Computed values

| formula | space group | case | functional | remark | result | experimental value |
|---|---|---|---|---|---|---|
| iodotrifluoromethane (CIF3) | Cmc21 | (010)-plane biaxial strain: +1.5% | HSEsol | - | theoretical band gap 4.75 eV | - |
| Si6Sn5 | C2/c | - | SG4 | - | density of states within about 0.4 eV of the Fermi level 0.462 states/eV per atom | - |
| mercury(II) selenide (HgSe) | P3221 | +2.4% axial strain along [1-100] at fixed cross-section | HSE06 | doubtful: two programs disagree under PBEsol | hole mass (harmonic mean over directions) 1.263 m_e | unstrained HgSe (zinc blende, F-43m): hole mass = 0.78 m_e |
| Sc4Y3Te | Cmmm | - | PBEsol | - | density 4.233 g/cm³; mean distance to the nearest neighbour 2.934 Å; lattice constant a 10.72 Å; lattice constant b 12.26 Å; lattice constant c 3.428 Å; mean distance from the Y site to its 6 nearest neighbours 3.260 Å | - |
| Sb3Se3O2 | I4/mmm | - | r2SCAN+D3(BJ) | - | volume 20.8 Å³/atom | - |
| Ga2Al3B3N8 | P-6m2 | - | LDA | - | theoretical band gap 1.24 eV | - |
| Ni2AgSn6 | C2/m | - | r²SCAN | - | density of states within about 0.2 eV of the Fermi level 0.429 states/eV per atom | - |
| 2H delafossite copper(I) gallium oxide | - | uniaxial strain ∥ [0001]: +1% | r2SCAN0 | - | theoretical band gap 3.38 eV | unstrained CuGaO2 (delafossite): optical gap = 3.6 eV (direct absorption edge) |
| Ga2Al4P5As | P3m1 | - | DD-RSH-CAM | - | theoretical smallest direct gap 2.648 eV; median energy of the optical transitions 5.615 eV | - |
| ZrTi4Se10 | P-3m1 | pressure: 3 GPa | r2SCAN+D3(BJ) | - | density of states within about 0.4 eV of the Fermi level 0.298 states/eV per atom | - |
| Nb2Br7Cl | Cm | - | r²SCAN | doubtful: it includes the strain energy of another functional's geometry | formation energy -1.25 eV/atom | - |
| In4AsSb3 | R3m | - | r²SCAN | - | volume 33.5 Å³/atom | - |